Relaxed structures from a DFT study of a Ga vacancy near the interface of SiO2 on GaN(1-100)

They can include metastable forms and reference structures, such as a clean host or a free molecule. Learned potentials proposed many of the starting structures, and made any amorphous part.

A periodic cell (Ga79H4N80O70Si35, charge -2, net moment 1 μB), relaxed in r2SCAN:
268
Lattice="12.7344 0 0 0 10.3688 0 -0.7418 0.9081 25.2844" pbc="T T T"
N 10.929 4.841 0.488
N 1.44 10.102 0.484
Ga 1.49 2.876 0.604
N 4.593 4.857 0.635
Ga 1.343 8.111 0.614
N 10.745 9.747 0.64
N 7.726 4.596 0.725
N 1.428 4.801 0.651
Ga 10.926 7.834 0.69
Ga 7.775 8.006 0.698
Ga 12.322 0.549 0.803
Ga 4.641 2.891 0.808
Ga 4.556 8.086 0.798
N 4.607 10.039 0.801
N 7.699 9.968 0.873
Ga 7.83 2.683 1.009
Ga 12.464 5.396 1.472
Ga 9.405 5.282 1.558
Ga 2.979 5.521 1.587
N 12.577 7.372 1.616
Ga 9.353 0.2 1.748
Ga 2.932 0.313 1.654
N 0.026 2.181 1.663
N 3.01 2.263 1.673
Ga 6.205 5.426 1.66
N 9.316 7.263 1.673
N 6.163 7.375 1.679
N 2.916 7.466 1.655
Ga 6.16 0.277 1.813
N 9.355 2.06 1.842
N 6.121 2.211 1.845
Ga 12.502 2.814 3.448
N 2.977 4.827 3.432
N 12.517 4.772 3.378
Ga 12.53 8.064 3.422
Ga 9.379 2.783 3.53
Ga 2.965 2.865 3.492
N 9.35 4.746 3.465
N 6.156 4.801 3.509
Ga 9.354 7.949 3.477
Ga 2.933 8.046 3.489
Ga 6.168 8.003 3.514
N 2.957 10.003 3.477
N 12.521 9.968 3.473
Ga 6.162 2.844 3.613
N 9.345 9.888 3.57
N 6.149 9.952 3.6
Ga 1.35 5.438 4.333
Ga 10.951 5.406 4.348
Ga 1.321 0.249 4.354
Ga 7.777 0.229 4.45
Ga 10.978 0.203 4.376
Ga 4.533 0.256 4.431
N 1.376 2.214 4.405
Ga 7.781 5.409 4.395
Ga 4.551 5.451 4.393
N 10.964 7.347 4.41
N 1.368 7.381 4.424
N 4.539 7.399 4.423
N 7.75 7.353 4.444
N 4.532 2.211 4.467
N 7.755 2.181 4.51
N 10.971 2.168 4.455
Ga 1.368 2.838 6.223
Ga 10.943 2.824 6.249
N 1.37 4.795 6.21
N 4.559 4.802 6.249
N 10.942 4.781 6.23
Ga 1.373 8.029 6.24
Ga 10.957 8.012 6.226
N 1.384 9.98 6.243
Ga 4.552 2.846 6.271
Ga 7.762 2.832 6.294
N 7.76 4.786 6.262
Ga 4.545 8.025 6.256
Ga 7.757 8.01 6.258
N 4.545 9.975 6.271
N 7.751 9.959 6.297
N 10.938 9.959 6.269
Ga 2.951 5.44 7.137
Ga 12.522 5.43 7.147
N -0.207 2.19 7.181
N 2.956 2.202 7.168
N 6.151 2.199 7.195
N 9.356 2.191 7.215
Ga 6.163 5.433 7.151
Ga 9.361 5.421 7.156
N -0.193 7.38 7.218
N 2.956 7.39 7.216
N 6.141 7.382 7.183
N 9.365 7.371 7.174
Ga -0.205 10.601 7.153
Ga 2.952 10.615 7.162
Ga 6.147 10.611 7.158
Ga 9.359 10.603 7.165
Ga -0.22 2.836 8.987
Ga 2.962 2.842 8.973
Ga 6.163 2.845 9.003
Ga 9.346 2.836 9.032
N -0.216 4.794 9.01
N 2.955 4.8 8.988
N 6.168 4.798 9.009
N 9.355 4.786 9.018
Ga 6.141 8.022 9.006
Ga 9.371 8.019 8.987
N -0.202 9.967 9.012
N 2.962 9.974 9.01
N 6.142 9.971 9
N 9.349 9.973 9.018
Ga -0.179 8.02 9.053
Ga 2.957 8.03 9.056
N 1.374 2.179 9.88
N 4.564 2.189 9.888
Ga 4.558 5.447 9.879
Ga 7.769 5.411 9.935
Ga 1.371 5.457 9.915
N 7.763 7.363 9.875
Ga 1.381 10.583 9.94
Ga 4.551 10.598 9.916
Ga 7.735 10.627 9.882
Ga 10.948 10.609 9.915
N 7.74 2.215 9.973
N 10.938 2.201 9.964
Ga 10.934 5.414 9.954
N 4.549 7.396 9.998
N 10.955 7.368 9.965
N 1.403 7.401 10.096
Ga 1.383 2.871 11.646
Ga 7.773 8.04 11.65
Ga 4.554 2.852 11.672
N 1.361 4.834 11.736
N 4.563 4.809 11.692
N 4.533 9.965 11.748
N 7.72 9.985 11.692
N 10.95 9.955 11.745
Ga 7.718 2.838 11.82
Ga 10.947 2.848 11.789
N 7.787 4.781 11.808
N 10.91 4.796 11.818
Ga 10.958 8.006 11.777
N 1.389 9.934 11.777
Ga 4.574 8.03 11.85
Ga 1.409 8.012 12.014
N 2.956 2.233 12.54
N -0.154 2.145 12.631
N 6.251 7.342 12.627
Ga 9.326 10.586 12.603
N 6.093 2.148 12.737
N 9.341 2.152 12.663
Ga 2.985 5.416 12.659
Ga 6.149 5.385 12.656
N 9.32 7.425 12.663
Ga -0.199 10.542 12.707
Ga 2.961 10.618 12.732
Ga 6.135 10.552 12.679
Ga -0.214 5.362 12.766
Ga 9.343 5.442 12.808
N -0.243 7.317 12.925
N 3.103 7.368 13.125
H 9.364 2.427 13.647
Si 2.907 2.872 14.177
O 5.995 4.424 14.196
O 2.894 4.458 14.169
O 6.097 9.545 14.211
O 9.167 9.779 14.206
H 2.883 10.3 14.212
Si 0.05 2.751 14.26
Si 5.767 2.85 14.334
O -0.2 4.331 14.277
Si 6.374 7.971 14.27
Si 9.219 8.183 14.266
O -0.218 9.607 14.288
Si 12.152 8.068 14.527
O 9.453 5.028 14.588
O 1.524 2.313 14.811
O 4.286 2.367 14.842
Si 3.631 7.473 14.894
O 7.831 7.606 14.909
O 5.214 7.084 14.97
O 10.604 7.753 14.958
O 11.697 1.875 15.073
O 6.697 2.172 15.434
O 3.671 8.913 15.685
O 0.158 7.368 15.776
O 2.854 6.44 15.864
Si 9.371 4.686 16.155
O 10.34 3.456 16.543
O 7.896 4.166 16.547
Si 11.368 2.25 16.605
Si 7.273 2.72 16.836
O 8.25 1.498 17.155
O 9.729 5.814 17.245
O 0.001 2.728 17.308
Si 3.901 9.165 17.287
O 10.776 0.992 17.42
Si 0.099 7.59 17.395
Si 2.792 6.413 17.497
O 0.412 9.17 17.568
O 2.805 10.302 17.661
O 1.25 6.591 17.953
O 3.644 7.709 17.97
O 5.3 9.634 17.979
O 6.274 2.957 18.064
Si 9.358 1.064 18.206
O 3.416 5.089 18.177
O 11.49 7.311 18.228
Si 1.448 9.985 18.491
Si 10.141 6.51 18.64
O 8.998 9.997 18.762
Si 0.42 2.499 18.853
O 8.894 7.459 19.032
O 0.819 0.959 19.08
O 1.639 3.462 19.141
O 9.42 2.22 19.337
O 4.15 2.795 19.397
Si 3.105 4.018 19.369
Si 5.741 2.559 19.53
Si 5.641 9.843 19.584
O 1.846 8.985 19.665
O 6.064 1.013 19.825
O 11.946 2.902 19.819
Si 8.548 8.839 19.779
O 10.447 5.611 19.97
O 6.937 8.951 20.015
Si 10.578 2.358 20.475
O 4.317 9.561 20.49
O 6.402 3.422 20.73
O 3.142 4.669 20.832
Si 2.93 8.76 20.828
O 3.336 7.218 20.87
O 10.842 0.855 20.965
O 9.475 8.965 21.103
O 8.183 5.327 21.156
O 5.497 5.82 21.199
Si 9.784 5.084 21.383
O 10.07 3.48 21.509
Si 3.905 5.89 21.537
Si 6.709 4.79 21.553
O -0.614 8.964 21.705
Si 10.721 9.803 21.746
O 2.089 9.132 22.134
O 10.38 5.753 22.744
Si 0.599 9.309 22.77
O 0.342 10.912 23.023
O 3.507 5.824 23.106
O 6.696 4.666 23.16
O 10.437 10.182 23.255
O 2.684 0.896 23.752
O 8.265 0.876 23.765
O 8.305 6.542 23.94
O 5.464 11.11 23.861
O 5.67 6.798 24.13
O 0.561 8.482 24.146
Si 1.154 1.328 24.168
Si 9.919 6.444 24.191
Si 9.827 0.893 24.259
O 0.937 2.91 24.297
Si 6.935 5.817 24.284
O 10.447 7.943 24.333
O 10.793 2.155 24.445
Si 4.08 6.636 24.382
Si 6.892 1.223 24.549
Si 4.055 1.323 24.476
O 4.06 2.92 24.53
O 3.523 8.121 24.506
H 7.125 8.713 24.47
O 6.88 2.79 24.705
H 0.689 6.097 24.988

A periodic cell (Ga79H4N80O70Si35, charge -1), relaxed in r2SCAN:
268
Lattice="12.7344 0 0 0 10.3688 0 -0.7418 0.9081 25.2844" pbc="T T T"
Ga 10.079 2.739 0.22
Ga 1.451 2.909 0.285
N 10.753 4.657 0.33
N 1.388 4.79 0.532
N 1.517 9.926 0.494
Ga 5.264 3.199 0.556
N 4.628 5.001 0.555
Ga 10.943 7.909 0.648
Ga 1.385 7.967 0.577
N 10.958 9.851 0.636
N 7.624 4.794 0.696
Ga 7.775 8.172 0.684
Ga 4.553 8.161 0.807
N 4.628 10.118 0.822
N 7.804 10.156 0.96
Ga 12.407 5.313 1.419
Ga 12.605 0.225 1.471
Ga 9.242 5.376 1.52
Ga 2.985 5.462 1.551
N 12.548 7.285 1.569
N 9.338 7.354 1.623
Ga 2.93 0.237 1.678
Ga 6.218 5.602 1.662
N 2.936 7.409 1.652
N 6.17 7.532 1.684
Ga 9.501 0.262 1.792
Ga 6.189 0.359 1.844
N 0.595 2.035 1.794
N 2.246 2.059 1.841
N 10.144 2.018 1.927
N 5.902 2.194 1.881
N 12.498 4.729 3.315
N 2.97 4.782 3.386
N 9.346 4.779 3.403
Ga 12.534 7.972 3.402
N 12.556 9.936 3.371
Ga 2.902 2.827 3.526
Ga 9.449 2.817 3.458
Ga 12.55 2.767 3.452
Ga 6.17 2.904 3.542
N 6.149 4.861 3.478
Ga 2.944 8.008 3.493
Ga 9.364 7.974 3.466
Ga 6.167 8.057 3.537
N 2.974 9.959 3.499
N 9.386 9.911 3.576
N 6.167 9.991 3.618
Ga 1.345 5.398 4.309
Ga 10.944 5.39 4.325
Ga 1.364 0.238 4.388
Ga 10.996 0.232 4.39
Ga 4.55 0.277 4.436
Ga 7.798 0.255 4.44
N 4.521 2.229 4.443
N 7.806 2.214 4.4
Ga 4.545 5.442 4.38
Ga 7.776 5.428 4.377
N 1.36 7.348 4.406
N 10.971 7.341 4.39
N 4.543 7.39 4.42
N 7.767 7.375 4.422
N 1.364 2.186 4.514
N 11.015 2.177 4.5
Ga 7.785 2.833 6.232
N 1.367 4.79 6.191
N 4.554 4.8 6.231
N 7.766 4.789 6.228
N 10.945 4.785 6.206
Ga 1.374 8.002 6.242
Ga 7.767 8.02 6.248
Ga 10.966 8 6.224
N 1.377 9.953 6.233
N 10.971 9.95 6.244
Ga 1.367 2.832 6.289
Ga 4.547 2.843 6.259
Ga 10.965 2.828 6.278
Ga 4.547 8.024 6.255
N 4.55 9.975 6.266
N 7.769 9.973 6.277
N 6.172 2.203 7.147
Ga 2.953 5.433 7.132
Ga 6.166 5.429 7.133
Ga 9.361 5.42 7.143
Ga 12.521 5.424 7.145
Ga 6.157 10.614 7.147
N -0.206 2.182 7.224
N 2.97 2.192 7.187
N 9.357 2.192 7.194
N -0.192 7.372 7.213
N 2.959 7.383 7.206
N 6.151 7.382 7.163
N 9.37 7.373 7.158
Ga -0.195 10.598 7.172
Ga 2.957 10.607 7.164
Ga 9.377 10.604 7.153
Ga -0.221 2.833 9.019
Ga 2.971 2.835 8.989
Ga 6.171 2.839 8.975
Ga 9.342 2.831 9.022
N -0.218 4.791 9.002
N 2.954 4.794 8.977
N 6.169 4.793 8.985
N 9.355 4.783 8.998
Ga 6.145 8.017 8.995
Ga 9.374 8.016 8.981
N -0.199 9.958 9.013
N 2.96 9.966 9.003
N 6.147 9.968 8.982
N 9.358 9.97 8.998
Ga -0.177 8.012 9.058
Ga 2.958 8.022 9.056
N 1.379 2.173 9.888
N 4.58 2.183 9.879
Ga 4.561 5.438 9.871
Ga 7.767 5.405 9.925
Ga 10.929 5.41 9.95
Ga 1.371 5.452 9.912
N 7.765 7.358 9.86
Ga 1.385 10.576 9.947
Ga 4.556 10.591 9.908
Ga 7.74 10.622 9.871
Ga 10.948 10.606 9.917
N 7.738 2.209 9.958
N 10.927 2.197 9.965
N 4.553 7.388 9.984
N 10.954 7.364 9.958
N 1.405 7.395 10.091
Ga 7.77 8.032 11.641
Ga 4.558 2.842 11.671
Ga 1.379 2.866 11.653
N 1.357 4.829 11.727
N 4.562 4.8 11.681
N 4.532 9.956 11.736
N 7.72 9.977 11.677
N 10.948 9.95 11.74
Ga 7.71 2.83 11.813
Ga 10.935 2.845 11.792
N 7.782 4.773 11.793
N 10.904 4.793 11.811
Ga 4.574 8.021 11.844
Ga 10.955 8.002 11.775
N 1.387 9.928 11.777
Ga 1.41 8.007 12.018
N 2.954 2.226 12.535
N -0.165 2.143 12.628
N 6.249 7.331 12.616
Ga 9.322 10.58 12.598
N 6.092 2.135 12.74
N 9.331 2.145 12.658
Ga 2.983 5.408 12.653
Ga 6.146 5.374 12.652
N 9.317 7.419 12.654
Ga -0.203 10.54 12.707
Ga 6.134 10.541 12.671
Ga 2.963 10.612 12.729
Ga -0.218 5.365 12.756
Ga 9.334 5.437 12.802
N -0.245 7.318 12.92
N 3.1 7.358 13.118
H 9.351 2.419 13.642
Si 2.893 2.865 14.173
O 5.993 4.407 14.19
O 2.882 4.452 14.163
O 6.093 9.533 14.2
O 9.159 9.772 14.199
H 2.889 10.29 14.208
Si 0.032 2.759 14.255
Si 5.756 2.836 14.341
O -0.201 4.341 14.267
Si 6.369 7.96 14.261
Si 9.213 8.175 14.26
O -0.227 9.608 14.289
Si 12.146 8.067 14.525
O 9.426 5.023 14.582
O 1.505 2.305 14.799
O 4.269 2.36 14.84
Si 3.629 7.46 14.893
O 7.826 7.595 14.9
O 10.598 7.746 14.95
O 5.211 7.068 14.958
O 11.644 1.921 15.064
O 6.655 2.151 15.462
O 3.675 8.906 15.672
O 0.15 7.367 15.775
O 2.853 6.433 15.871
Si 9.323 4.712 16.154
O 7.865 4.147 16.533
Si 11.347 2.307 16.6
O 10.336 3.532 16.592
Si 7.254 2.704 16.852
O 8.244 1.485 17.157
O 9.6 5.886 17.227
O 0.004 2.776 17.261
Si 3.88 9.174 17.273
O 10.777 1.044 17.426
Si 0.077 7.577 17.395
Si 2.78 6.418 17.505
O 0.362 9.162 17.581
O 2.768 10.301 17.623
O 1.237 6.594 17.958
O 3.614 7.729 17.968
O 5.269 9.641 17.99
O 6.301 2.95 18.116
Si 9.355 1.06 18.206
O 3.414 5.11 18.208
O 11.471 7.256 18.223
Si 1.411 10.009 18.46
Si 10.093 6.507 18.631
Si 0.405 2.538 18.807
O 9.033 9.985 18.771
O 0.795 0.996 19.026
O 1.607 3.505 19.141
O 8.918 7.482 19.151
O 4.105 2.765 19.342
O 9.388 2.188 19.367
Si 3.089 4.011 19.369
Si 5.691 2.538 19.547
Si 5.613 9.825 19.595
O 1.802 9.053 19.674
O 11.915 2.939 19.756
Si 8.548 8.884 19.835
O 6.005 0.996 19.86
O 10.359 5.529 19.916
O 6.932 8.97 20.027
Si 10.59 2.35 20.448
O 4.301 9.497 20.512
O 3.277 7.141 20.69
O 6.279 3.388 20.797
Si 2.902 8.694 20.776
O 10.943 0.86 20.936
O 3.16 4.596 20.867
O 8.112 5.222 21.223
O 5.463 5.832 21.214
O 9.419 9.089 21.2
Si 9.724 5.024 21.337
O 10.079 3.445 21.512
Si 3.861 5.894 21.493
Si 6.613 4.749 21.611
O 12.052 8.889 21.751
Si 10.736 9.861 21.781
O 2.077 8.919 22.134
O 10.343 5.754 22.672
Si 0.596 9.13 22.764
O 0.433 10.73 23.041
O 3.412 5.976 23.056
O 6.519 4.631 23.234
O 10.57 10.383 23.288
O 2.768 0.925 23.767
O 8.211 6.529 23.795
O 8.293 11.223 23.881
O 5.63 6.907 23.971
O 5.601 1.335 24.058
Si 9.803 6.456 24.058
O 0.53 8.277 24.132
Si 1.189 1.185 24.175
O 0.798 2.743 24.154
Si 9.873 1.035 24.296
Si 6.834 5.871 24.284
Si 4.058 6.801 24.292
O 10.372 7.913 24.338
O 10.351 2.569 24.369
O 3.522 8.285 24.476
H 7.031 8.846 24.461
Si 4.049 1.512 24.559
O 3.745 3.098 24.601
Si 7.101 1.579 24.719
H 0.655 6.199 24.919
O 7.591 3.081 24.973

A periodic cell (Ga79H4N80O70Si35, charge -1), relaxed in r2SCAN:
268
Lattice="12.7344 0 0 0 10.3688 0 -0.7418 0.9081 25.2844" pbc="T T T"
O 10.12 1.826 0.011
N 10.923 5.054 0.342
N 7.742 4.549 0.648
N 4.578 4.781 0.611
Ga 1.376 8.009 0.63
N 1.449 9.98 0.624
Ga 1.358 2.746 0.716
N 1.414 4.702 0.668
Ga 7.7 7.934 0.699
Ga 10.935 7.87 0.66
N 10.843 9.812 0.734
Ga 7.701 2.624 0.78
Ga 4.58 2.817 0.767
Ga 4.529 8.006 0.817
N 7.611 9.89 0.924
N 4.582 9.957 0.852
N 9.382 1.878 1.39
Ga 9.407 5.328 1.45
Ga 12.463 5.359 1.416
Ga 12.511 0.254 1.548
Ga 6.186 5.349 1.622
Ga 2.964 5.421 1.588
N 9.301 7.302 1.638
N 12.557 7.343 1.595
Ga 2.951 0.256 1.708
N 12.644 2.096 1.675
N 3.014 2.195 1.689
N 6.132 7.29 1.691
N 2.913 7.364 1.681
Ga 6.101 0.226 1.849
N 6.128 2.162 1.787
Ga 9.279 10.357 1.771
Ga 9.494 2.761 3.329
N 9.382 4.699 3.334
N 12.532 4.746 3.339
Ga 12.567 2.776 3.381
N 2.989 4.763 3.437
Ga 12.537 7.954 3.417
N 12.532 9.902 3.42
Ga 2.982 2.805 3.495
N 6.168 4.745 3.473
Ga 6.16 7.939 3.514
Ga 9.349 7.892 3.472
Ga 2.94 7.979 3.5
N 2.963 9.935 3.516
Ga 6.178 2.801 3.556
N 6.144 9.894 3.621
N 9.345 9.851 3.581
N 7.858 2.142 4.324
Ga 7.801 5.347 4.334
Ga 1.361 5.382 4.324
Ga 10.971 5.355 4.303
Ga 1.35 0.218 4.377
Ga 7.768 0.184 4.445
Ga 10.979 0.171 4.376
N 10.98 2.126 4.364
N 1.401 2.166 4.426
N 4.577 2.157 4.446
Ga 4.562 5.396 4.381
N 1.363 7.332 4.422
N 4.544 7.341 4.427
N 7.76 7.294 4.42
N 10.958 7.303 4.389
Ga 4.537 0.204 4.457
Ga 1.385 2.804 6.224
Ga 7.809 2.785 6.187
Ga 10.95 2.787 6.188
N 7.782 4.736 6.195
N 10.947 4.741 6.178
N 1.377 4.758 6.197
N 4.574 4.758 6.231
Ga 1.378 7.981 6.242
Ga 7.764 7.964 6.24
Ga 10.963 7.964 6.216
N 1.378 9.934 6.229
N 10.957 9.92 6.228
Ga 4.574 2.804 6.251
Ga 4.553 7.979 6.257
N 4.551 9.929 6.28
N 7.762 9.921 6.272
N 6.203 2.163 7.124
N 12.522 2.159 7.144
Ga -0.21 5.39 7.127
Ga 2.964 5.4 7.124
Ga 6.186 5.387 7.121
Ga 9.37 5.381 7.123
N 9.371 7.334 7.149
Ga -0.199 10.572 7.148
Ga 6.159 10.574 7.148
Ga 9.371 10.566 7.141
N 2.978 2.164 7.155
N 9.37 2.153 7.155
N -0.195 7.342 7.202
N 6.158 7.339 7.163
N 2.962 7.352 7.203
Ga 2.955 10.578 7.158
Ga -0.222 2.811 8.962
Ga 2.973 2.814 8.962
Ga 6.186 2.814 8.957
Ga 9.351 2.807 8.99
N -0.217 4.768 8.985
N 2.964 4.77 8.967
N 6.184 4.766 8.976
N 9.361 4.757 8.98
Ga -0.176 7.991 9.043
Ga 2.963 8 9.047
Ga 6.151 7.989 8.991
Ga 9.376 7.988 8.97
N -0.201 9.94 8.99
N 2.962 9.945 8.994
N 6.152 9.94 8.978
N 9.358 9.944 8.983
N 1.373 2.159 9.856
N 4.586 2.165 9.853
N 7.752 2.19 9.938
N 10.936 2.18 9.933
Ga 1.377 5.433 9.894
Ga 4.569 5.418 9.858
Ga 7.779 5.383 9.92
Ga 10.933 5.39 9.938
N 7.772 7.335 9.855
N 10.957 7.344 9.945
Ga 1.383 10.562 9.925
Ga 4.559 10.573 9.896
Ga 7.744 10.602 9.859
Ga 10.95 10.589 9.895
N 4.559 7.368 9.975
N 1.406 7.378 10.075
Ga 4.558 2.832 11.649
Ga 1.373 2.857 11.631
Ga 7.778 8.02 11.633
N 1.365 4.821 11.712
N 4.566 4.79 11.669
N 4.535 9.946 11.722
N 10.951 9.942 11.716
N 7.724 9.965 11.663
Ga 7.718 2.821 11.796
Ga 10.939 2.838 11.766
N 7.796 4.764 11.794
N 10.906 4.786 11.803
Ga 4.58 8.01 11.833
Ga 10.959 7.995 11.758
N 1.387 9.923 11.754
Ga 1.415 8.002 12
N 2.952 2.216 12.511
N -0.171 2.142 12.621
N 9.338 2.136 12.635
Ga 2.989 5.403 12.649
Ga 6.151 5.367 12.638
N 6.256 7.324 12.606
N 9.325 7.418 12.646
Ga 9.327 10.572 12.579
N 6.095 2.13 12.714
Ga -0.209 5.368 12.737
Ga -0.201 10.542 12.679
Ga 6.138 10.536 12.652
Ga 2.963 10.603 12.709
Ga 9.347 5.438 12.818
N -0.241 7.323 12.899
N 3.107 7.364 13.103
H 9.366 2.402 13.622
Si 2.893 2.85 14.155
O -0.17 4.356 14.248
O 2.89 4.438 14.153
O 5.983 4.404 14.173
Si 6.377 7.962 14.25
O 6.098 9.534 14.182
O 9.162 9.775 14.182
H 2.884 10.274 14.186
Si 0.026 2.769 14.25
Si 5.759 2.83 14.316
Si 9.222 8.18 14.25
O -0.231 9.628 14.264
Si 12.155 8.084 14.501
O 9.469 5.119 14.62
O 1.5 2.291 14.775
O 4.276 2.339 14.812
O 5.214 7.08 14.948
Si 3.638 7.493 14.884
O 7.834 7.603 14.89
O 10.612 7.765 14.941
O 11.603 2.003 15.084
O 6.69 2.168 15.425
O 0.182 7.396 15.739
O 3.701 8.931 15.684
O 2.846 6.466 15.841
Si 9.335 4.83 16.202
O 7.883 4.2 16.496
Si 11.357 2.423 16.627
O 10.408 3.704 16.662
Si 7.276 2.756 16.807
O 8.3 1.58 17.144
O 0.059 2.818 17.239
O 9.482 6.018 17.304
Si 3.891 9.197 17.293
Si 0.101 7.626 17.355
O 10.792 1.18 17.493
Si 2.78 6.446 17.473
O 0.401 9.207 17.534
O 2.789 10.338 17.634
O 1.239 6.623 17.933
O 6.285 2.975 18.043
O 3.62 7.74 17.967
O 5.268 9.663 18.034
O 3.426 5.126 18.136
O 11.472 7.341 18.143
Si 9.365 1.217 18.266
Si 1.423 10.04 18.457
Si 10.1 6.661 18.662
Si 0.43 2.574 18.793
O 8.987 10.183 18.89
O 0.786 1.021 19.029
O 1.66 3.501 19.121
Si 3.118 4.061 19.329
O 9.054 7.703 19.32
O 9.39 2.404 19.373
O 4.153 2.837 19.363
Si 5.738 2.601 19.508
O 1.811 9.044 19.644
Si 5.591 9.893 19.64
O 11.95 3.062 19.718
O 6.026 1.063 19.859
O 10.447 5.664 19.908
Si 8.543 9.085 19.977
O 6.911 9.044 20.094
Si 10.613 2.543 20.443
O 4.249 9.623 20.541
O 6.402 3.482 20.695
O 3.155 4.719 20.787
Si 2.855 8.803 20.839
O 10.94 1.045 20.911
O 3.317 7.274 20.902
O 8.178 5.396 21.111
O 5.494 5.869 21.242
Si 9.787 5.215 21.334
O 9.275 9.448 21.394
O 10.154 3.634 21.543
Si 6.719 4.834 21.522
Si 3.89 5.927 21.526
O 11.836 9.123 21.933
Si 10.617 10.217 21.956
O 1.913 9.101 22.107
O 10.354 5.99 22.652
Si 0.47 9.289 22.834
O 6.776 4.662 23.136
O 3.459 5.793 23.087
O 0.267 10.874 23.157
O 10.485 11.13 23.33
O 8.242 6.681 23.881
O 5.33 10.894 23.888
O 8.152 10.976 23.935
O 2.58 11.131 23.854
Si 9.868 6.687 24.072
O 5.617 6.762 24.106
Si 6.933 5.854 24.22
O 10.269 8.25 24.189
O 0.486 8.392 24.171
Si 1.077 1.249 24.308
O 0.82 2.817 24.386
Si 4.031 6.585 24.367
Si 3.967 1.204 24.508
O 3.977 2.801 24.514
O 3.468 8.066 24.519
H 6.972 8.677 24.475
Si 6.733 1.046 24.561
Si 9.56 1.154 24.574
O 6.67 2.623 24.556
H 0.706 5.926 24.98
